| Formula | Space group | System | Method | Remark | Result |
|---|---|---|---|---|---|
| ζ′-Au5Sn | - | - | HSE06 | without LO-TO splitting | highest zone-center phonon frequency 130 cm-1 |
| ScAuGe | F-43m | uniaxial strain ε = +0.8% along [111] | GLLB-SC | - | theoretical band gap 0.21 eV |
| Cd4HgSTe4 | R3m | - | PBEsol | - | volume 32.2 Å³/atom |
| LiPr2S3H | Immm | - | PBEsol | - | net magnetic moment 0.57 μB/atom |
| Sr2MgPbTe4 | P2/m | - | r2SCAN+rVV10 | doubtful: it includes the strain energy of another functional's geometry | formation energy -1.34 eV/atom |
| LiTiPtIn | F-43m | - | PBEsol | without LO-TO splitting | highest zone-center phonon frequency 393 cm-1 |
| GaBNSb | Cm | - | BEEF-vdW | - | density of states within about 0.4 eV of the Fermi level 0.156 states/eV per atom |
| LaMn2Ga2 | I4/mmm | - | HSE06 | not the ground state | net magnetic moment 1.72 μB/atom |